Calculated properties

gaseous WOCl4(AsH3)⁺, doublet, in loosely held pieces, cation of: (arsine)tetrachlorooxotungsten
functional: ωB97X-D3(BJ)
remark: DFT may falsely share the charge between the ion's pieces
Hirshfeld atomic charge of W: 0.71 e
Hirshfeld atomic charge of O: -0.19 e
least positive chlorine partial atomic charge (Hirshfeld): -0.07 e
Hirshfeld charge of the most positive chlorine atom: 0.01 e
Hirshfeld spin density on W: 0.01
Hirshfeld spin density on O: 0.00

gaseous WO2F, name: fluorodioxotungsten
functional: ωB97X-D3(BJ)
Hirshfeld atomic charge of W: 0.88 e
Hirshfeld net atomic charge on each oxygen: -0.33 e
Hirshfeld atomic charge of F: -0.21 e
Hirshfeld spin density on W: 0.99
integrated spin density on each O atom (Hirshfeld partitioning): 0.00
Hirshfeld spin density on F: 0.01

gaseous WF4(NH2)⁻, triplet, anion of: amidotetrafluorotungsten
functional: ωB97X-D3(BJ)
Hirshfeld atomic charge of W: 0.51 e
least positive fluorine partial atomic charge (Hirshfeld): -0.38 e
Hirshfeld charge of the most positive fluorine atom: -0.29 e
amido ligand charge (Hirshfeld): -0.15 e
Hirshfeld spin density on W: 1.63
lowest Hirshfeld spin population (N$_{α}$ − N$_{β}$) on one F atom: 0.05

gaseous WCl2(OH), name: dichloro(hydroxo)tungsten
functional: ωB97X-D3(BJ)
Hirshfeld atomic charge of W: 0.47 e
Hirshfeld net atomic charge on each chlorine: -0.17 e
Hirshfeld partial charge of the OH fragment: -0.12 e
Hirshfeld spin density on W: 2.67
integrated spin density on each Cl atom (Hirshfeld partitioning): 0.12
Hirshfeld fragment spin population ρ$_{spin}$ of the hydroxo ligand: 0.10

gaseous W(OMe)4⁻, doublet, anion of: tetramethoxotungsten
functional: ωB97X-D3(BJ)
Hirshfeld atomic charge of W: 0.28 e
q$_{min}$ (Hirshfeld, one OMe ligand): -0.36 e
max. Hirshfeld charge per OMe ligand: -0.27 e
Hirshfeld spin density on W: 0.84
lowest sum of Hirshfeld atomic spin populations over one methoxido ligand: 0.01
maximum Hirshfeld spin population on a single methoxide ligand: 0.07

gaseous WO(NMe2)⁺, singlet, cation of: (dimethylamido)oxotungsten
functional: ωB97X-D3(BJ)
remark: a ground state's spin is unsure
Hirshfeld atomic charge of W: 0.84 e
Hirshfeld atomic charge of O: -0.19 e
Hirshfeld charge on the NMe2 ligand: 0.36 e

gaseous WCp, name: (cyclopentadienyl)tungsten
functional: ωB97X-D3(BJ)
remark: a ground state's spin is unsure; a structure keeps a stray imaginary mode
Hirshfeld atomic charge of W: 0.13 e
Hirshfeld charge of the cyclopentadienyl ligand: -0.14 e
Hirshfeld spin density on W: 2.71
Hirshfeld spin population on the Cp ligand: 0.28

gaseous WF2Cl⁻, triplet, anion of: chlorodifluorotungsten
functional: ωB97X-D3(BJ)
Hirshfeld atomic charge of W: -0.08 e
Hirshfeld net atomic charge on each fluorine: -0.29 e
Hirshfeld atomic charge of Cl: -0.33 e
Hirshfeld spin density on W: 1.78
integrated spin density on each F atom (Hirshfeld partitioning): 0.07
Hirshfeld spin density on Cl: 0.09

gaseous WCl3(NH2), name: amidotrichlorotungsten
functional: ωB97X-D3(BJ)
Hirshfeld atomic charge of W: 0.51 e
least positive chlorine partial atomic charge (Hirshfeld): -0.17 e
Hirshfeld charge of the most positive chlorine atom: -0.16 e
amido ligand charge (Hirshfeld): -0.02 e
Hirshfeld spin density on W: 1.54
lowest Hirshfeld spin population (N$_{α}$ − N$_{β}$) on one Cl atom: 0.10

gaseous WOCl4(NHMe2)⁻, doublet, anion of: tetrachloro(dimethylamine)oxotungsten
functional: ωB97X-D3(BJ)
Hirshfeld atomic charge of W: 0.47 e
Hirshfeld atomic charge of O: -0.32 e
least positive chlorine partial atomic charge (Hirshfeld): -0.30 e
Hirshfeld charge of the most positive chlorine atom: -0.28 e
Hirshfeld charge on the dimethylamine ligand: 0.00 e
Hirshfeld spin density on W: 0.82

gaseous W(OMe)⁻, quintet, anion of: methoxotungsten
functional: ωB97X-D3(BJ)
Hirshfeld atomic charge of W: -0.60 e
Hirshfeld partial charge on the methoxido ligand: -0.40 e
Hirshfeld spin density on W: 3.88
Hirshfeld ρ$_{spin}$(OCH₃): 0.12

gaseous WO(NH2), name: amidooxotungsten
functional: ωB97X-D3(BJ)
Hirshfeld atomic charge of W: 0.47 e
Hirshfeld atomic charge of O: -0.37 e
amido ligand charge (Hirshfeld): -0.10 e
Hirshfeld spin density on W: 2.92
Hirshfeld spin density on O: 0.02
Hirshfeld N$_{α}$ − N$_{β}$ for the amido ligand: 0.07